Calculated properties

Compound; Space group; Theory; Remark; Pugh's ratio B/G; Longitudinal wave speed c_L [km s⁻¹]; Transverse wave speed c_T [km s⁻¹]; Average sound velocity [km s⁻¹]; Characteristic Debye temperature Θ [K]; κ_min [W/(m K)]
CrPt₆Au; P4/mmm, no. 123; r2SCAN meta-GGA; metallic, and in good metals electrons carry most of the heat; 3.60; 4.10; 1.85; 2.08; 250; 0.70
Sc₃Hf₅P₈; R3̄m, no. 166; r2SCAN meta-GGA; metallic, and in good metals electrons carry most of the heat; 1.57; 5.77; 3.38; 3.75; 425; 1.0
IrSe₂; Pnma, no. 62; r2SCAN meta-GGA; metallic, and in good metals electrons carry most of the heat; 1.90; 4.15; 2.31; 2.57; 282; 0.66
MnFeAs₄; P2/m, no. 10; r2SCAN meta-GGA; metallic, and in good metals electrons carry most of the heat; 1.27; 5.51; 3.41; 3.76; 439; 1.1
Sc₈PdZn₂; C2/m, no. 12; r2SCAN meta-GGA; metallic, and in good metals electrons carry most of the heat; 2.60; 5.01; 2.53; 2.83; 304; 0.73
Ti₂MnRh₂CuAl₂; P4̄m2, no. 115; r2SCAN meta-GGA; metallic, and in good metals electrons carry most of the heat; 1.91; 6.70; 3.72; 4.14; 519; 1.4
MoAlGe; P3₂12, no. 153; r2SCAN meta-GGA; metallic, and in good metals electrons carry most of the heat; 1.45; 6.82; 4.09; 4.53; 547; 1.4
NaInSi₂O₆ clinopyroxene; -; r2SCAN meta-GGA; -; 1.94; 6.71; 3.71; 4.13; 543; 1.5
Bi₂Cu₂Al₂S₃Cl₈; P6₃/m, no. 176; r2SCAN+rVV10; -; 2.21; 3.41; 1.81; 2.02; 207; 0.46
SrY₂F₈; C2/m, no. 12; r2SCAN meta-GGA; -; 3.39; 5.14; 2.36; 2.66; 336; 0.98
Y2Ni3Ge2; C2/m; r2SCAN meta-GGA; metallic, and in good metals electrons carry most of the heat; 2.38; 5.07; 2.63; 2.94; 343; 0.88
C₁₄H₁₆N₈O₄Pt; P1̄, no. 2; r2SCAN+rVV10; -; 2.46; 3.06; 1.57; 1.76; 244; 0.75